Calculated properties

We ran LAK with a full core hole on r2SCAN geometries on an O atom (neighbours Ga at 1.83 Å (which has 4 O), Zn at 1.92 Å (4 O), Zn at 1.98 Å (5 O), Zn at 2.47 Å (5 O)) in amorphous Ga-Zn mixed oxide with a molar Ga-to-Zn ratio of 1:2 (pristine, quenched model 4, 1 eV broadening, energies calibrated against the measured ZnO peak) (remark: not checked against measurements; a learned potential made the glass) and found that its peak cross-section of the O K-edge absorption (1st of 3 peaks) is 1.10 Mb, its peak cross-section of the O K-edge absorption (2nd of 3 peaks) is 0.95 Mb and its peak cross-section of the O K-edge absorption (3rd of 3 peaks) is 0.42 Mb.
We ran RPBE//rev-vdW-DF2 on the reaction Mo(PhEt)2* + O* → Mo(PhEt)* + cyclo[C(CH2CH3)(O)CHCHCHCHCH]* on Mo(321) precovered with 7.8 O per nm² (1.67 nm² cell, PhEt: ethylbenzene) (remark: a pose with a barely broken bond is lower; an adsorbate's ring lies on the surface, and has nearly left its metal; an adsorbed state may be short-lived; the layer rearranges into a higher form than its reference, and a lower one may exist; the barrier may be far too high, as the path may not begin at the reactant's lowest pose; the path may rise further; the barrier may be too low, as DFT didn't follow the whole path; a lower path may have been missed; only an estimate, as no saddle converged) and found that its activation barrier from the separately adsorbed reactants is 4.14 eV.
We ran PBEsol on r2SCAN geometries on vacancy-mediated osmium diffusion in MoSi2 [I4/mmm] (Mo-site species + V_Mo pair, chemical-potential range cut off by elemental precipitation or spontaneous vacancies, stability against other compounds not imposed) (remark: the same calculation in r2SCAN missed its lab check; may not be converged with the cell's size; an upper bound; diffusion in real samples may be far faster) and found that its activation energy of diffusion with equilibrium vacancies (Mo-rich) is 9.87 eV and its activation energy of diffusion with equilibrium vacancies (Si-rich) is 8.07 eV.
When the removal of one surface atom as SiBr3(g) on silicon (100) surface, initially bare with p(2×2) buckled dimers, after adsorption of 5.1 × 10¹⁴ HBr molecules/cm² (lateral cell area of 1.18 nm²) is calculated with rev-vdW-DF2//r2SCAN+rVV10 (remark: not checked against measurements; a rebuilt layer, which a real surface needn't reach; an upper bound), the removal energy (at the easiest site found, with any ligands taken from the surface) is 3.08 eV.
When one Xe atom in regular-density glassy SiO2 (structure created by bond switching) (at one cell's bottleneck, in a ring of 10 Si and 10 O atoms, centred 2.56 Å from the nearest atom of the undisturbed glass, closest contact Xe to O 2.92 Å) is calculated with r2SCAN+rVV10 (remark: the glass is a bond-switching model), the length of the hop over the barrier is 7.0 Å, the largest net move of an atom of the glass in the hop over the barrier is 0.3 Å, the barrier of that single hop from its shallower side (at coarser settings) is 0.99 eV and the barrier of that single hop from its deeper side (at coarser settings) is 1.20 eV.
When SiH3CH3 adsorbed on Si-terminated NbSi2(10-12) precovered with 13.7 Si per nm² (1.53 nm² cell) is calculated with optB88-vdW//rev-vdW-DF2 (remark: the same calculation in rev-vdW-DF2 missed its lab check on clean surfaces; the layer has a lower arrangement that the search missed), the adsorption energy (negative if bound) is -0.45 eV.
When B_C–Mg_Si in 4H-SiC (4H polytype, Si(h) and C(k) sites, q = 0, S = 1/2, ~C1) is calculated with r2SCAN on HSE06 geometries (remark: this charge is never the stable one), the net spin on all the B atoms is 0.02 electrons, the net spin on all the C atoms is 0.92 electrons, the net spin on all the Mg atoms is 0.04 electrons and the net spin on all the Si atoms is 0.03 electrons.
When the etch step (*Ge)SiBr3 + HF(g) + H2O(g) → *GeH + H2O(g) + SiBr3F(g) (HF breaking the last Si-Ge back bond, with H2O as the proton's relay) on H-Ge(111) surface with each top Ge atom singly terminated (periodic slab with a lateral area of 1.25 nm²) is calculated with r2SCAN+rVV10 (remark: the saddle covers only a later part of the step), the Si-F distance at the transition state (a bond that the reaction forms) is 1.62 Å, the O-H distance at the transition state (a bond that the reaction forms) is 1.02 Å, the Ge-H distance at the transition state (a bond that the reaction forms) is 2.23 Å, the F-H distance at the transition state (a bond that the reaction breaks) is 2.65 Å, the O-H distance at the transition state (a bond that the reaction breaks) is 1.04 Å and the Si-Ge distance at the transition state (a bond that the reaction breaks) is 3.17 Å.
We ran HSE06 on an O atom (bonded to 2 Si at 1.60 Å with an angle of 156°; 2.9 Å from the defect's centre; 4.6 Å into the amorphous SiO2 from the other interface) at an O dangling bond (backed by one Si) with F in place of the O (charge 0; 5.4 Å into the amorphous SiO2 from the interface) in a stack of SiO2/Si(001) (model 3) (remark: one small model of the interface) and found that its intrinsic-atomic-orbital (IAO) charge of O (ground state) is -0.92 e.
We ran B3LYP-D4/C-PCM on the fourth transition state in the aqueous cleavage of the Si-N bond of SiF3-NHSi(NH2)3 (a cluster model of silicon nitride) by water (3 further explicit waters, in pure water, associative path; at this point: Si-N breaks and H transfer) and found that its Si-N distance (bond to the leaving group) is 2.069 Å and its magnitude of the imaginary frequency is 868 cm-1.
We ran PBEsol (partly with r2SCAN force constants) + T-matrix and Boltzmann transport on B on Hf's site in monoclinic HfO2 [P21/c] (charge +3, B relaxed off the site, like an interstitial beside a vacancy, no free-carrier scattering, 1e20 defects/cm³, averaged over directions) (remark: the same calculation in r2SCAN missed its lab check on dopants that give free carriers; the defect's scattering is probably a little low; the host's anharmonic force constants fit less well than usual) and found that its lattice thermal conductivity at 200 K is 12.8 W/(m K), its lattice thermal conductivity at 400 K is 7.34 W/(m K) and its lattice thermal conductivity at 600 K is 5.34 W/(m K).
When InGaZnO4 (R3m) with [Lu_Ga] = 7.7×10²⁰ cm⁻³ (6.25% of all Ga sites) (crystalline, Ga and Zn in distinct layers, ordered neutral dopants, lattice constants fixed at pristine r2SCAN values, SOC neglected) is calculated with r2SCAN (remark: not checked against measurements), the shift of the valence band edge on doping (aligned at the host's cores) is 0.007 eV, the spectral weight kept by the valence band edge is 99 %, the share of the valence band edge on Lu is 0.2 %, the shift of the conduction band edge on doping (aligned at the host's cores) is 0.069 eV, the spectral weight kept by the conduction band edge is 98 % and the share of the conduction band edge on Lu is 0.9 %.
We ran HSE06 on an O atom (bonded to 1 Si at 1.67 Å and 2 Hf at 2.11 to 2.30 Å; 5.2 Å from the defect's centre; 3.2 Å into the amorphous HfSiO4 from the interface) at an O vacancy (charge +2; 2.8 Å into the amorphous HfSiO4 from the interface) in a stack of (001)Si/HfSiO4 structure (remark: one small model of the interface) and found that its intrinsic-atomic-orbital (IAO) charge of O (ground state) is -0.87 e.
When Vac_Ga–F_i in GaN (spin state with total moment 1 μB for defect charge +1 and 2 μB for defect charge 0) is calculated with HISS (remark: the spin is unsure; may be a broken-symmetry spin state; the same atoms are lower as another defect), the mass-weighted displacement ΔQ between the charge states (+1/0) is 2.03 amu^½ Å and the largest displacement of an atom between the charge states (+1/0) is 0.20 Å.
When SrF2 [Fm-3m] (CaF2-type, under pure shear stress on (001) along [110]) is calculated with PBEsol (remark: past the first instability in r2SCAN), the true shear stress (at 24.5% shear strain) is 5.81 GPa, the true shear stress (at 26.5% shear strain) is 5.86 GPa, the true shear stress (at 28% shear strain) is 5.84 GPa, the true shear stress (at 29.8% shear strain) is 5.71 GPa and the true shear stress (at 31.5% shear strain) is 5.51 GPa.
When C_Al–Cl_O in sapphire (Al2O3) (most stable configuration of each charge state) is calculated with HSE06 (remark: not checked against measurements), the transition level above valence band (+1/0) is 4.71 eV, the pressure coefficient of the transition level's height above the valence band (+1/0) is 8 meV/GPa and the pressure coefficient of the transition level's depth below the conduction band (+1/0) is 43 meV/GPa.